Simulation summary

InAlN<sub>2</sub> (space group P-3m1, trigonal); r2SCAN meta-GGA; volume: 12.6 Å³ per atom
In<sub>2</sub>O (space group Imma, orthorhombic); r2SCAN meta-GGA; density: 7.039 g/cm³; mean distance to the nearest neighbour: 2.482 Å; lattice constant a: 6.353 Å; lattice constant b: 10.89 Å; lattice constant c: 3.349 Å; mean distance from the In site to its 2 nearest neighbours: 2.575 Å; vs expt.: In2O (phase not stated): density 6.99 g/cm³
Zn<sub>4</sub>SiGeO<sub>8</sub> (space group C2/m, monoclinic); SevenNet-l3i5+D3(BJ) (machine-learned potential); lowest optical phonon at the zone centre (negative if imaginary): 85.87 cm⁻¹
HfMn<sub>2</sub>As<sub>2</sub> (space group I4/mmm, tetragonal); HSE06 hybrid DFT; density of states within about 0.2 eV of the Fermi level: 0.439 states/eV per atom